Q: What does EAM (force field) give for FePtNi<sub>2</sub> (P2/m, No. 10)?
A: The atomic volume is 11.6 Å^3/atom.

Q: What does DFT (LDA) give for Hg<sub>2</sub>SnSe<sub>4</sub> (I-4, No. 82) (remark: doubtful: the gap is so narrow that the bands may be crossed or inverted)?
A: The calculated E<sub>g</sub>^dir is 0.017 eV.

Q: What does DFT (LDA) give for InGaPSb (R3m, No. 160) (applied [0001]–[1-100] shear of +2.25%)?
A: The average DOS within approximately ±0.2 eV of the Fermi level is 0.136 states/eV per atom, the energy relative to the unstrained structure is 1.057 meV/atom and the shear component of the stress tensor is 0.561 GPa.

Task: estimate the DFT-PBEsol result for Cd<sub>3</sub>Zn<sub>3</sub>S<sub>5</sub>Se (Pmm2, No. 25) (under 8 GPa pressure).
Answer: atomic volume 16.9 Å^3/atom

Q: What does DFT-PBEsol give for Heusler MgNi<sub>2</sub>In ((001)-plane biaxial strain: -1.5%)?
A: The N(E<sub>F</sub>) is 0.610 states/eV per atom and the Fermi velocity averaged over the Fermi surface is 5.791 10⁵ m/s.

Q: What does DFT-r2SCAN give for Ti<sub>3</sub>NiSi<sub>4</sub> (Pmm2, No. 25) (under 8 GPa pressure)?
A: The average DOS within approximately ±0.2 eV of the Fermi level is 0.512 states/eV per atom.

Q: What does DFT-PBEsol give for CuAlTi<sub>2</sub>O<sub>6</sub> (R3, No. 146) ((0001)-plane biaxial strain: +1.2%) (remark: without LO-TO splitting)?
A: The highest Γ-point phonon frequency is 691 cm-1.

Task: estimate the DFT (LDA) result for titanium monosulfide (P6<sub>3</sub>/mmc, No. 194) (uniaxially strained by +1.6% along [0001], zero transverse strain).
Answer: average DOS within approximately ±0.2 eV of the Fermi level 0.537 states/eV per atom